Simulation summary

Calculations on NbRu2In (space group Fm-3m) (using the HfRu2In cell parameters) with rev-vdW-DF2 yield a theoretical band gap of 0.00 eV. Calculations on Y2AgGa (space group Amm2) with WC yield a theoretical band gap of 0.00 eV. With HSE12s, we obtain for LaAuGa6 (space group P4/mmm) (P = 10 GPa) a theoretical band gap of 0.00 eV. With LDA, we obtain for WV2B6 (space group P6/mmm) a theoretical band gap of 0.00 eV. Calculations on CaThI2Br4 (space group C2) with DD-r2SCANH+SOC yield a theoretical band gap of 5.23 eV. With HSE12, we obtain for ScZrRuAu (space group P4mm) a theoretical band gap of 0.00 eV. With DD-r2SCANH+SOC, we obtain for Sc2Se3 (space group R-3c) a theoretical band gap of 1.99 eV. When Sc2Se3 (Fddd) is measured, the band gap is 2.13 eV. Calculations on K2AgSbO4 (space group I-4) (under biaxial strain of -2% in the (001) plane) with HSE06 yield a theoretical band gap of 2.54 eV. Calculations on Co5Ti (space group Amm2) with LDA yield a theoretical band gap of 0.00 eV. With HSE06, we obtain for LaZr2Ir2 (space group I4/mmm) (P = 3 GPa) a theoretical band gap of 0.00 eV. Calculations on Ba2AuSb (space group Fm-3m) with HSE06 yield a theoretical band gap of 0.99 eV. With r²SCAN, we obtain for TiRh2Ge (space group I4/mmm) a theoretical band gap of 0.00 eV.